Computed values

| compound | space group | system | method | remark | result |
|---|---|---|---|---|---|
| second transition state in the aqueous cleavage of the Si-Si bond of SiH-Si at a corner of a ten-atom cage cut from silicon and capped with H, as on a (111) face (a cluster model of silicon) by F⁻ with NH4⁺ | - | 3 further explicit waters, etchant at 1 mol/L, its parts already together, direct path with no adduct; at this point: Si-O forms and H transfer | ωB97M-V/SMD//B3LYP-D4 | - | IAO-derived charge of the silicon center 0.75 e; IAO atomic charge on the departing Si atom -0.10 e; Wiberg bond index of the forming Si–O bond 0.34 |
| m-HfO₂ | - | Vac_{O}-Nb_{Hf} complex, charge -2, spin 1/2, on the O site with 4 Hf at a mean 2.20 Å, about C1 symmetry, nucleus: Hf with 7 O at 2.04 to 2.28 Å, 3.45 Å from the atom with the most spin | DD-PBE0 on HSE06 geometries | hardly checked against measurements for such a metal; the isotropic part lacks core polarization | A_iso(¹⁷⁷Hf) 15.3 MHz; dipolar ¹⁷⁷Hf hyperfine coupling constant T (A∥ = a_iso + 2T) 0.40 MHz |
| HfZrO₄ | Pc | Vac_{O}-Ta_{Hf} complex, polar orthorhombic phase, Hf and Zr in alternate (001) planes, charge 0, spin 1/2, on the O site with 2 Hf and 2 Zr at a mean 2.19 Å, about C1 symmetry, nucleus: Hf with 7 O at 2.04 to 2.25 Å, 3.51 Å from the atom with the most spin | PBEsol on HSE06 geometries | - | net spin within the atom's Voronoi cell 0.004 electrons |
| GeSe₂ with an amorphous structure | - | one HF molecule, lowest-energy site in one cell, centered 2.66 Å from the nearest atom of the pristine glass, shortest contact H–Se 2.13 Å | rev-vdW-DF2 on r²SCAN+rVV10 geometries | not checked against measurements; a learned potential made the glass | incorporation energy relative to the isolated gas species (negative if bound) -0.34 eV |
| rutile GeO₂ | P4₂/mnm | Si_{Ge}-Al_{Ge} complex, charge 0, spin 1/2, about Cs symmetry, nucleus: O with 1 Si at 1.78 Å and 2 Ge at 1.90 to 1.95 Å, 2.54 Å from the atom with the most spin, mean of 2 alike | HSE06 hybrid DFT | - | local p-channel spin population (PAW-sphere projection) 0.027 electrons |
| W | Pm-3n | Cᵢ defect, energetically preferred site, surrounded by 5 W, C chemical potential set by diamond | RPBE on rescaled r²SCAN geometries | the same calculation in r2SCAN missed its lab check on heats of solution | solution energy without ZPE correction 1.76 eV |
| wurtzite GaN | P6₃mc | Pt_{Ga} defect, charge +2, spin 1/2, about Cs symmetry, nucleus: Ga with 4 N at 1.92 to 2.01 Å, 3.28 Å from the atom with the most spin, mean of 2 alike | HSE06 hybrid DFT | - | ⁶⁹Ga quadrupole coupling constant 24.8 MHz; nuclear quadrupole coupling asymmetry η 0.11; net spin within the atom's Voronoi cell 0.005 electrons; s-orbital spin population in the atom's PAW sphere 0.001 electrons; local p-channel spin population (PAW-sphere projection) 0.003 electrons; N_d↑ − N_d↓ in the atom's PAW sphere 0.002 electrons |
| dissociation of AlH(CH₃)₂* into Al(CH₃)₂* and H* on the Al-terminated θ-CuAl₂(001) surface precovered with 6.8 I atoms/nm² | - | simulation cell of 1.46 nm² in the surface plane | RPBE//rev-vdW-DF2 | the surface itself rearranges; the layer rearranges into a higher form than its reference, and a lower one may exist | reverse activation barrier from the separately adsorbed products 1.33 eV |
| Mg-substituted 4H-SiC (P63mc, 2.78% of Si atoms replaced, dopant density 1.3×10²¹ cm⁻³) | - | periodic supercell, dopant charge state q = 0, k site next to 4 C, undoped r2SCAN cell parameters, site point group 3m, SOC not included | r2SCAN meta-GGA | not checked against measurements; another form is close in energy, and other methods may prefer it; the valence band edge is ill-defined | calculated mean energy of the lowest minority-channel dopant-induced gap band relative to the valence-band maximum 0.38 eV; calculated lower band edge of the lowest impurity band in the minority-spin channel inside the gap, above the valence-band top 0.23 eV; calculated maximum energy of the lowest minority-spin defect band in the gap above the valence band edge 0.74 eV; fractional occupancy of the lowest in-gap impurity band in the minority spin channel 5.0 %; PDOS weight on Mg of the lowest minority-spin in-gap impurity state 6 %; weight of the lowest minority-spin in-gap impurity band on the atoms neighboring Mg 45 % |
| (100) face of silicon, 2×1 reconstructed and covered with one hydrogen per dimer atom, after 0.8 hydrogen atoms per square nanometer are swapped for iodine | - | recoil ejection of SiI from the surface, recoil group: whole SiI, direction: outward normal, Si-Si bonds to surface: 3, depth of group's Si below highest atom: 2.29 Å, cell: 1.18 nm², temperature: 0 K | r2SCAN meta-GGA | on a coarse k-mesh that may miss the band edges | calculated electronic band gap of the surface slab before the recoil impulse 1.70 eV |
| TaCl5 adsorbed on bare Al(111) | - | coverage 0.91 per nm², intact | r²SCAN+rVV10 | - | shortest interfacial Ta-Al bond, adsorbate Ta to substrate Al 2.74 Å; shortest interfacial Cl-Al bond, adsorbate Cl to substrate Al 2.32 Å; largest Δd(Ta-Cl) on adsorption 0.232 Å |
| gaseous SiHFI2 | - | name: fluorodiiodosilane | G0W0@ωB97X-D3(BJ)//ωB97X-D3(BJ) | not checked against measurements | IE of occupied level 10, numbered from the top with degenerate levels merged 21.5 eV; IE of occupied level 11, numbered from the top with degenerate levels merged 22.3 eV; IE of occupied level 12, numbered from the top with degenerate levels merged 37.6 eV |
| 4H-SiC | P6₃mc | Oᵢ-Ti_{Si} complex, 4H polytype, charge +1, spin 1/2, on the quasi-cubic site of Si, about Cs symmetry, nucleus: Si with 4 C at 1.87 to 1.91 Å, 4.75 Å from the atom with the most spin | HSE06 hybrid DFT | the isotropic part lacks core polarization | isotropic HFCC of ²⁹Si -16.4 MHz; anisotropic part b of the silicon-29 hyperfine interaction (where A∥ = a + 2b) -3.25 MHz |
| OH⁻-mediated Si–Si scission of SiH₃-SiH₃ (a cluster representing silicon) in aqueous medium | - | 6 additional explicit H₂O, etchant at 1 mol L⁻¹, associative reaction path | PBE0-D3(BJ)/SMD//B3LYP-D4 | this method missed its lab check | relative Gibbs energy of the pre-reactive complex (25 °C, separated reactants as zero) 25.4 kJ mol⁻¹; ΔG at 25 °C from the separated reactants to the first transition state (Si–O bond formation with hydrogen transfer) 49.3 kJ mol⁻¹; Gibbs free energy of the first intermediate (adduct) relative to the separated reactants at 25 °C 40.4 kJ mol⁻¹; ΔG(separated reactants → TS2) for Si–Si bond cleavage at 25 °C 48.2 kJ mol⁻¹; Gibbs free energy of the second intermediate (bond cleaved, new group on the central atom) relative to the separated reactants at 25 °C 32.1 kJ mol⁻¹; Gibbs free energy of TS3 (H transfer) relative to the separated reactants at 25 °C 29.2 kJ mol⁻¹ |
| amorphous In-Ga oxide (In:Ga = 2:1) | - | O atom (bonded to 3 In; 2.88 Å from the defect) at an O vacancy holding one H (charge -1; as H on metal; the missing O was bonded to 2 In and 1 Ga; nearest metals Ga at 1.8 Å, In at 2.0 Å, In at 2.4 Å, In at 3.4 Å and In at 3.5 Å) | HSE06 on r²SCAN geometries | such values missed their lab check; a learned potential made the glass; it may ionize in a larger cell; metals trap two of the electrons, and in HSE06 such forms are almost never as stable as charge +1; includes a lasting rearrangement of the glass | C_Q (e²qQ/h) of ¹⁷O 5.19 MHz |
| amorphous In-Ga-Zn oxide (In:Ga:Zn = 1:1:2) | - | Zn atom (neighbours O at 1.99, 2.03, 2.03 and 2.05 Å; H at 2.02 Å; nearest metal Zn at 2.87 Å; 2.02 Å from the defect) at an O vacancy holding one H (charge 0; as H on metal; the missing O was bonded to 1 In, 1 Ga and 2 Zn; nearest metals In at 1.6 Å, Zn at 2.3 Å, Zn at 2.4 Å, Ga at 2.4 Å and Ga at 3.5 Å) | r2SCAN meta-GGA | not checked against measurements; a learned potential made the glass; the isotropic part lacks core polarization; this form is never the stable one in HSE06 | zinc-67 isotropic hyperfine constant 15.9 MHz; principal ⁶⁷Zn HFCC (smallest in magnitude) 13.8 MHz; intermediate-magnitude principal value of the ⁶⁷Zn hyperfine tensor 15.3 MHz; principal ⁶⁷Zn hyperfine coupling constant of largest magnitude 18.5 MHz |
| MgZnO2 (Pmc21) with Ce on 3.12% of the Mg sites (6.6×10²⁰ cm⁻³) | - | ordered alloy, periodic array of neutral dopants, at the undoped r2SCAN lattice, no spin-orbit coupling | r2SCAN meta-GGA | the same calculation in HSE06 missed its lab check | height of the Fermi level above the valence band top 3.387 eV; doping-induced increase in optical bandgap 0.735 eV; electron optical effective mass 0.455 m₀; plasma energy E_p without background dielectric screening 1.42 eV |
| reaction Co(CH3C(O)CC(CH3)O)(acac)2* → Co(acac)2* + CH3C(O)CC(CH3)O* on Co/Si-terminated CoSi2(110) | - | acac: acetylacetonate | harmonic transition-state theory on rev-vdW-DF2 | this method missed its lab check on barriers; the surface itself rearranges; the barrier may be too low, as DFT didn't follow the whole path; the saddle is mainly another motion than the bond's breaking | common logarithm of the rate constant of the back reaction in s⁻¹ per site, at 300 °C and unit coverages 4.0 |
| non-defective Si–O bond near the monoclinic HfO₂(001)/amorphous SiO₂ interface | - | 0.6 Å into the amorphous SiO2 from interface 1, total charge 0, reaction: Si-O + HF → Si-F + H-O | HSE06 + transition-state theory with a kT/h prefactor | one path at one site in one model; the bonds that change differ from those named; an end point may not be fully relaxed; not checked against measurements | common logarithm of the forward rate coefficient in s⁻¹, with zero-point correction, at 125 °C -9.4; common logarithm of the forward rate coefficient in s⁻¹, with zero-point correction, at 400 °C -0.1; log10 of the backward rate constant in s⁻¹, including ZPE correction, at 125 °C -0.2; log10 of the backward rate constant in s⁻¹, including ZPE correction, at 400 °C 5.4 |
| Ge(100)-(2×1), with one I on each dimer atom | - | etch step (*Ge)2(*GeI)GeI + H2O(g) → (*Ge)2GeI(OH) + *GeHI (H2O breaking the Ge-Ge dimer bond), 1.28 nm² cell | rev-vdW-DF2//r²SCAN+rVV10 | r2SCAN+rVV10 missed its lab check on barriers | reaction barrier with respect to the adsorbed reactant 1.99 eV; energy of the transition state relative to the isolated reactants 1.84 eV; reverse barrier 0.70 eV |
| monolayer of Ga₂Se₂Te adopting the α-In₂Se₃ structure, layer sequence Se–Ga–Te–Ga–Se from top to bottom | - | in a form with sixfold metals and the middle anion off-centre, on its own relaxed lattice | DFT (PBEsol) | not checked against measurements; rough, as the gap is nearly or fully closed; the gap closes away from the polar form, so it's sensitive to the k-mesh; the polar form is unstable | energy difference ΔE with respect to the polar phase -16.53 meV per 5-atom cell |
| gas-phase dissociative ionization e⁻ + NbCl5(NMe3) → NbCl5⁺ + NMe3 + 2 e⁻ | - | - | PBE0-D3(BJ)//ωB97X-D3(BJ) | not checked against measurements | 0 K thermochemical threshold energy 10.93 eV |
| the aqueous cleavage of the Si-N bond of Si(OPO(OH)2)(OH)2-NHSiH3 (a cluster model of nitride in phosphoric acid) by HF with H3PO4 | - | 3 further explicit waters, etchant at 1 mol/L, its parts already together, associative path | B3LYP-D4/C-PCM | this method missed its lab check; ωB97M-V's Si-N barriers are far below those from measured etch rates | Gibbs energy change at 25 °C on going from the structure at the foot of the ωB97M-V barrier to the one at its top 50.5 kJ mol⁻¹ |
| amorphous indium gallium zinc oxide with an atomic ratio of In:Ga:Zn = 1:2:1 | - | In atom (bonded to 6 O; 3.67 Å from the defect) at interstitial H (charge +1; as a hydroxyl; nearest metals Zn at 2.2 Å, Zn at 2.6 Å, Ga at 2.7 Å, Ga at 2.8 Å and In at 2.9 Å) | LAK on r²SCAN geometries | such values missed their lab check, which had only other elements; a learned potential made the glass | ¹¹⁵In quadrupole coupling C_Q (eQV_zz/h) 179 MHz |